Simulation summary

formula & symmetry & system & functional & remark & result \\
\hline
PtSn$_{4}$S$_{9}$Se & Cm & sheet, 1 ML & r²SCAN+D3(BJ)+SOC & doubtful & electron affinity 4.92 eV \\
GaNi$_{6}$Ta & P-6m2 & neutral Ni vacancy (site 2 of 2), supercell size: 24 atoms, reference: pure elements & HSE & doubtful: it includes the strain energy of another functional's geometry & formation energy 1.57 eV \\
Zr6MoAg & C2/m & W substituting for Mo, 1 in 4 & GGA-PBEsol & - & substitution energy 0.38 eV \\
Cs2InBiI6 & R-3 & (10-10) surface, 5.1 Å film & LDA & - & ionization energy 5.39 eV \\
Y3Ru2Au & P4/mmm & (110) surface, 7.2 Å film & r²SCAN & - & density of states within about 0.2 eV of the Fermi level 1.037 states/eV per atom \\
La2YPt4Ga3 & C222 & neutral Ga-on-Pt antisite (site 3 of 3), 30-atom cell & r²SCAN & - & density of states within about 0.4 eV of the Fermi level 0.587 states/eV per atom \\
RhSr$_{2}$ & Fm-3m & (111)-oriented surface, slab thickness = 8.3 Å & GGA-PBEsol & - & density of states within about 0.2 eV of the Fermi level 1.037 states/eV per atom \\
Co$_{6}$BGe$_{2}$ & P-62m & - & PBEsol+SOC & - & magnetic moment 0.58 μB per atom \\
Ir2Si & Pnma & Au substituting for Si, 1 in 8 & MACE-MPA-0 (machine-learned potential) & - & substitution energy 3.74 eV \\
RhSrBaGe & R3m & - & HSEsol+SOC & - & density of states within about 0.2 eV of the Fermi level 0.834 states/eV per atom \\
ordered AlP$_{0.75}$As$_{0.125}$Sb$_{0.125}$ & Amm2 & Se dopant on an As site, substitution level 1/4 & r²SCAN & - & lattice constant a 7.897 Å; lattice constant b 7.909 Å; lattice constant c 11.15 Å; mean distance from the doped site to its 4 nearest neighbours 2.503 Å; change in volume per atom -0.234 % \\
VMo$_{3}$S$_{6}$Se$_{2}$ & P-6m2 & - & r²SCAN & - & largest spin moment on one atom 1.034 μB \\
Ir$_{3}$Ru & I4/mmm & Fe dopant on an Ir site (site 2 of 2), substitution level 1/24 & rVV10 & - & density of states within about 0.4 eV of the Fermi level 0.925 states/eV per atom; spin polarisation near the Fermi level -0.32 %; largest spin moment on one atom 2.189 μB \\
Sn$_{7}$In$_{2}$ & P-31m & (10-10)-oriented surface, slab thickness = 19.7 Å & LDA & doubtful & density of states within about 0.2 eV of the Fermi level 0.527 states/eV per atom \\
Mg2Rh3Ge2 & R-3m & neutral Ge-on-Rh antisite (14-fold site), 28-atom cell & HSE & - & density of states within about 0.4 eV of the Fermi level 0.239 states/eV per atom \\
La2GaAl4Si & Amm2 & - & optB88-vdW & doubtful: it includes the strain energy of another functional's geometry & formation energy -0.50 eV per atom \\
In$_{3}$PtIr$_{2}$Mg$_{3}$ & P-62m & (10-10)-oriented surface, slab thickness = 6.6 Å & TM & - & work function 4.24 eV \\
AuYMg$_{2}$ & Cmcm & (001)-oriented surface, slab thickness = 12.0 Å & HSE & - & work function 3.23 eV \\
CrTa$_{2}$ & I4/mmm & (001)-oriented surface, slab thickness = 9.7 Å & r²SCAN & - & work function 4.17 eV \\
Ni$_{4}$Ti$_{3}$As$_{4}$ & I-42m & Ge dopant on an As site (site 2 of 2), substitution level 1/12 & TM & doubtful: it includes the strain energy of another functional's geometry & substitution energy 0.90 eV \\
In$_{4}$AuNi$_{2}$ & - & (10-11) film, ~7 Å thick, indexed on the ordered crystal's axes, outermost In replaced by Bi & GGA-PBEsol & - & mean distance to the nearest neighbour 2.604 Å; height between the outermost atoms 6.315 Å; distance from a replaced site to the nearest atom of the rest of the film 2.595 Å \\
Nb$_{2}$CSe$_{2}$ & R-3m & sheet, 3-layer-thick film & LDA & doubtful: the differences between the cells may be largely numerical noise or rounding & work function 5.29 eV \\
Ge2Si & P-3m1 & neutral Ge vacancy (next to 3 Ge and 1 Si), 24-atom cell, Ge-rich & r²SCAN+rVV10 & doubtful & formation energy 2.76 eV \\
Ir$_{2}$CaBa$_{3}$O$_{9}$ & P-3m1 & - & optB88-vdW & - & density of states within about 0.4 eV of the Fermi level 0.502 states/eV per atom; spin polarisation near the Fermi level 2.39 %; largest spin moment on one atom 0.930 μB \\